At the PBE0-D3(BJ)//ωB97X-D3(BJ) level, the gas-phase dissociation AsH2(NMe2) → AsH2 + NMe2 (remark: not checked against measurements) shows a bond dissociation energy at 0 K of 2.17 eV.